Calculated properties

formula  case  method  remark  result
a-GaZnO (Ga:Zn = 1:2)  Zn atom (bonded to 4 O; 2.93 Å from the defect) at interstitial H (charge -1; as H on metal; nearest metals Zn at 1.6 Å, Zn at 1.7 Å, Ga at 2.5 Å, Zn at 2.9 Å and Zn at 2.9 Å)  DFT (r2SCAN)  such values missed their lab check; a learned potential made the glass; usually not the lowest form at this charge; includes a lasting rearrangement of the glass  ⁶⁷Zn C_Q 14.1 MHz; quadrupolar asymmetry parameter ηQ 0.81
amorphous oxide with a metal composition of In:Ga:Zn = 1:1:2  Zn atom (bonded to 3 O; to 4 O without the defect; 1.60 Å from the defect) at an O vacancy (charge 0; the missing O was bonded to 1 Ga and 2 Zn; nearest metals Zn at 1.6 Å, Ga at 1.6 Å, Zn at 2.1 Å, Zn at 3.3 Å and Ga at 3.3 Å)  DFT (r2SCAN)  such values missed their lab check; a learned potential made the glass; includes a lasting rearrangement of the glass; the sign means little, as η is near 1  ⁶⁷Zn C_Q 11.0 MHz; quadrupolar asymmetry parameter ηQ 0.98
amorphous oxide with a metal composition of In:Ga:Zn = 2:3:1  Zn atom (bonded to 5 O; 2.75 Å from the defect) at interstitial H (charge +1; as a hydroxyl; nearest metals Ga at 2.6 Å, Ga at 2.6 Å, In at 2.7 Å, Zn at 2.8 Å and Ga at 2.8 Å)  DFT (r2SCAN)  such values missed their lab check; a learned potential made the glass; includes a lasting rearrangement of the glass  ⁶⁷Zn C_Q -15.3 MHz; quadrupolar asymmetry parameter ηQ 0.49
amorphous oxide with a metal composition of In:Ga:Zn = 2:1:3  Zn atom (bonded to 4 O; 2.91 Å from the defect) at interstitial H (charge -1; as a hydroxyl; nearest metals Zn at 2.3 Å, Zn at 2.4 Å, Ga at 2.7 Å, Zn at 2.9 Å and Ga at 3.0 Å)  LAK on r²SCAN geometries  such values missed their lab check; a learned potential made the glass; it may ionize in a larger cell; metals trap two of the electrons, and in HSE06 such forms are almost never as stable as charge +1; the sign means little, as η is near 1  ⁶⁷Zn C_Q -16.4 MHz
a-GaZnO (Ga:Zn = 1:5)  Zn atom (bonded to 4 O; 3.07 Å from the defect) at interstitial H (charge -1; as a hydroxyl; nearest metals Ga at 2.2 Å, Ga at 2.5 Å, Zn at 2.6 Å, Zn at 2.6 Å and Zn at 2.9 Å)  HSE06 on r²SCAN geometries  such values missed their lab check; a learned potential made the glass; it may ionize in a larger cell; metals trap two of the electrons, and in HSE06 such forms are almost never as stable as charge +1  ⁶⁷Zn C_Q 33.6 MHz
amorphous Ga-Zn oxide (Ga:Zn = 1:1)  Zn atom (bonded to 4 O; 2.93 Å from the defect) at an O vacancy holding one H (charge -1; as H on metal; the missing O was bonded to 2 Ga and 1 Zn; nearest metals Ga at 1.2 Å, Ga at 1.7 Å, Zn at 2.7 Å, Ga at 3.5 Å and Zn at 3.6 Å)  DFT (r2SCAN)  such values missed their lab check; a learned potential made the glass; metals trap two of the electrons  ⁶⁷Zn C_Q 18.3 MHz; quadrupolar asymmetry parameter ηQ 0.70
amorphous Ga-Zn oxide (Ga:Zn = 2:1)  Zn atom (bonded to 5 O; to 3 O without the defect; 2.54 Å from the defect) at an O vacancy (charge +2; the missing O was bonded to 2 Ga and 1 Zn; nearest metals Ga at 1.9 Å, Ga at 2.2 Å, Zn at 2.5 Å, Ga at 3.4 Å and Ga at 3.5 Å)  HSE06 on r²SCAN geometries  such values missed their lab check; a learned potential made the glass  ⁶⁷Zn C_Q 19.6 MHz
amorphous In-Ga-Zn oxide (In:Ga:Zn = 10:1:1)  Zn atom (bonded to 5 O; 3.71 Å from the defect) at an O vacancy (charge +2; the missing O was bonded to 3 In and 1 Ga; nearest metals Ga at 2.0 Å, In at 2.3 Å, In at 2.4 Å, In at 2.9 Å and In at 3.5 Å)  LAK on r²SCAN geometries  such values missed their lab check; a learned potential made the glass; includes a lasting rearrangement of the glass  ⁶⁷Zn C_Q 14.1 MHz
a-InZnO (In:Zn = 5:1)  Zn atom (neighbours O at 1.85, 1.91 and 1.94 Å; nearest metal Zn at 3.28 Å; 2.68 Å from the defect) at an O vacancy (charge +2; the missing O was bonded to 3 In and 1 Zn; nearest metals In at 2.2 Å, In at 2.3 Å, Zn at 2.7 Å, In at 2.7 Å and In at 3.4 Å)  LAK on r²SCAN geometries  such values missed their lab check; a learned potential made the glass  ⁶⁷Zn C_Q 56.1 MHz; quadrupolar asymmetry parameter ηQ 0.17
amorphous oxide with a metal composition of In:Ga:Zn = 1:3:6  Zn atom (bonded to 4 O; to 5 O without the defect; 3.38 Å from the defect) at interstitial H (charge -1; as H on metal; nearest metals Zn at 1.7 Å, Zn at 1.7 Å, Ga at 2.9 Å, Zn at 3.1 Å and Ga at 3.4 Å)  DFT (r2SCAN)  such values missed their lab check; a learned potential made the glass; usually not the lowest form at this charge  ⁶⁷Zn C_Q -13.7 MHz; quadrupolar asymmetry parameter ηQ 0.87
amorphous oxide with a metal composition of In:Ga:Zn = 2:1:1  Zn atom (bonded to 4 O; 3.03 Å from the defect) at an O vacancy with one H 2.9 Å away (charge -1; as H on metal; the missing O was bonded to 2 In, 1 Ga and 1 Zn; the metals nearest to the vacant site are Ga at 1.6 Å, In at 1.9 Å, Zn at 2.3 Å, In at 2.3 Å and Zn at 3.0 Å)  HSE06 on r²SCAN geometries  such values missed their lab check; a learned potential made the glass; it may ionize in a larger cell; metals trap two of the electrons, and in HSE06 such forms are almost never as stable as charge +1  ⁶⁷Zn C_Q 22.4 MHz
amorphous In-Zn oxide (In:Zn = 1:1)  Zn atom (bonded to 4 O; 3.42 Å from the defect) at an O vacancy holding two H (charge 0; as two H on metals; the missing O was bonded to 3 In; nearest metals In at 1.9 Å, In at 2.3 Å, In at 2.4 Å, Zn at 3.2 Å and Zn at 3.3 Å)  HSE06 on r²SCAN geometries  such values missed their lab check; a learned potential made the glass; includes a lasting rearrangement of the glass  ⁶⁷Zn C_Q 13.8 MHz
a-InZnO (In:Zn = 2:1)  Zn atom (bonded to 4 O; 3.99 Å from the defect) at an O vacancy (charge 0; the missing O was bonded to 4 In; nearest metals In at 1.4 Å, In at 2.0 Å, In at 2.4 Å, In at 2.8 Å and Zn at 3.7 Å)  LAK on r²SCAN geometries  such values missed their lab check; a learned potential made the glass  ⁶⁷Zn C_Q -22.3 MHz
amorphous oxide with a metal composition of In:Ga:Zn = 1:4:1  Zn atom (bonded to 4 O at 1.91 to 2.08 Å), non-defective cell, melt-quench realization 7  DFT (r2SCAN)  such values missed their lab check; a learned potential made the glass  ⁶⁷Zn C_Q 49.3 MHz; quadrupolar asymmetry parameter ηQ 0.20
amorphous oxide with a metal composition of In:Ga:Zn = 1:1:4  Zn atom (bonded to 4 O; 2.46 Å from the defect) at an O vacancy holding one H (charge -1; as H on metal; the missing O was bonded to 1 Ga and 2 Zn; nearest metals Zn at 1.4 Å, Ga at 1.8 Å, Zn at 2.0 Å, Zn at 3.4 Å and In at 3.6 Å)  DFT (r2SCAN)  such values missed their lab check; a learned potential made the glass; it may ionize in a larger cell; metals trap two of the electrons, and in HSE06 such forms are almost never as stable as charge +1  ⁶⁷Zn C_Q -14.4 MHz; quadrupolar asymmetry parameter ηQ 0.21
a-GaZnO (Ga:Zn = 5:1)  Zn atom (bonded to 4 O; 3.64 Å from the defect) at interstitial H (charge -1; as a hydroxyl; nearest metals Ga at 2.3 Å, Ga at 2.3 Å, Zn at 3.0 Å, Ga at 3.0 Å and Ga at 3.1 Å)  DFT (r2SCAN)  such values missed their lab check; a learned potential made the glass; the structure isn't a minimum in HSE06; metals trap two of the electrons  ⁶⁷Zn C_Q 23.1 MHz; quadrupolar asymmetry parameter ηQ 0.54